At the LAK on r2SCAN geometries level, an O atom (bonded to 2 Ga and 2 Zn at 1.86 to 2.29 Å) in amorphous InGaZnO4 with a low mass density of 5.53 g cm⁻³ (sample 3, generated by quenching, no defect introduced) (remark: such values missed their lab check; a learned potential made the glass) shows a NQCC C_Q for ¹⁷O of -2.10 MHz.